Pt3Ge2 (platinum germanide) (Cmcm, orthorhombic), (100)-oriented surface, 3.5 Å thick film
functional: PET-OMAD-S (machine-learned potential)
surface energy per unit area: 1.0 J m⁻²

PtCo2Si6 (platinum cobalt silicide) (Immm, orthorhombic), (001)-oriented surface, 11.4 Å thick film
functional: PET-OMat-S (machine-learned potential)
surface energy per unit area: 1.6 J m⁻²

In2AlSbAs2 (P3m1), (11-20) surface, 8.7 Å film
functional: r2SCAN meta-GGA
remark: doubtful: it includes the strain energy of another functional's geometry
surface energy per unit area: 0.5 J m⁻²

hexagonal ZnS(10-10) slab, 13.0 Å thick film
functional: revPBE+D3
surface energy per unit area: 0.8 J m⁻²

Au(001) slab, 4.1 Å thick film
functional: PET-MAD-S 1.6 (machine-learned potential)
surface energy per unit area: 1.1 J m⁻²
observed: Au (Fm-3m): mean surface energy = 1.4 J/m² (solid-vapor)

karrooite (Ti2MgO5), (001)-oriented surface, 14.8 Å thick film
functional: DFT-LDA
surface energy per unit area: 1.6 J m⁻²

ilmenite SnCdO3(11-20) slab, 5.5 Å thick film
functional: PET-OMAD-S (machine-learned potential)
surface energy per unit area: 1.1 J m⁻²

Cd3Zn2Se4Te (Cm), (010) surface, 4.3 Å film
functional: PET-MAD-S 1.6 (machine-learned potential)
surface energy per unit area: 0.3 J m⁻²